First-principles data

| formula | space group | theory | volume [Å3/atom] |
|---|---|---|---|
| AlNbO₄ | I4₁md, No. 109 | DFT (r2SCAN) | 10.3 |
| MgNb₂O₄ | Pnnm, No. 58 | DFT (r2SCAN) | 11.2 |
| Ti₄N₄F | I4/mmm, No. 139 | DFT (r2SCAN) | 10.1 |
| Na2AlNbO5 | Cc | DFT (r2SCAN) | 12.0 |
| Os₈Al₄Ge₃Si₆ | Cc, No. 9 | DFT-PBEsol | 14.2 |
| ZnGa₂SnN₄ | I-4, No. 82 | hybrid DFT (HSE06) | 12.3 |
| Cs₂CdGeTe₄ | Fddd, No. 70 | r2SCAN+rVV10 | 40.6 |
| Na₆Tl(N₃)₇ | R-3, No. 148 | r2SCAN+rVV10 | 14.7 |
| Re9C | P-6m2 | DFT (r2SCAN) | 13.8 |
| Cs8HgTl4In6 | R3c | r2SCAN+rVV10 | 44.9 |
| Pr₈YGa | P4/mmm, No. 123 | DFT-PBEsol | 32.0 |
| LiFeF₄ | P2₁/c, No. 14 | r2SCAN+U | 10.9 |